solid In3(C2H6Sb)3(Me)6 (C2H6Sb has SMILES [CH3][Sb-][CH3]), molecular crystal, space group P21/c, 4 formula units per primitive cell by PBE0-D4//rev-vdW-DF2 (remark: the same calculation in rev-vdW-DF2 missed its lab check on differences between like compounds; melting and decomposition are ignored; this method overstates metal-organics' vapor pressures, on average over tenfold; a very soft mode may overstate the entropy and pressure) -> log10 of the vapor pressure in Pa (25 °C) -2.0, log10 of the vapor pressure in Pa (50 °C) -0.1, log10 of the vapor pressure in Pa (100 °C) 3.0, log10 of the vapor pressure in Pa (150 °C) 5.4, sublimation temperature at a vapor pressure of 1 Torr 357 K
gaseous ZnMe(nPr), name: methyl(propyl)zinc by ωB97M-V without VV10//ωB97X-D3(BJ) -> dipole moment 0.26 D
monoclinic (P21/c) ZrO2 with Gd on 6.25% and Si on 3.12% of cation sites and compensating vacancies on 1.56% of O sites, stress-free, one quasi-random Zr29Gd2SiO63 cell by HSE06 on r2SCAN+rVV10 geometries (remark: not checked against measurements; 4f levels left out) -> highest filled level relative to the polar Pca21 phase's (aligned at the anions) 0.00 eV, lowest empty level relative to the polar Pca21 phase's (aligned at the anions) 0.05 eV
amorphous indium gallium zinc oxide with an atomic ratio of In:Ga:Zn = 5:1:6, In atom (bonded to 5 O; 3.52 Å from the defect) at interstitial H (charge +1; as a hydroxyl; nearest metals Zn at 2.2 Å, Zn at 2.5 Å, In at 2.6 Å, In at 2.7 Å and Ga at 2.9 Å) by HSE06 on r2SCAN geometries (remark: such values missed their lab check, which had only other elements; a learned potential made the glass) -> quadrupole coupling C_Q of ¹¹⁵In 207 MHz